With RPBE, we obtain for Si2H6 adsorbed on bare Co(0001) (coverage 1.19 per nm², intact) (remark: partly dissociated, with a bond stretched by over 18%; at best metastable, as a reacted form is lower in r2SCAN+rVV10) a closest bonding distance of adsorbate Si to surface Co of 2.23 Å.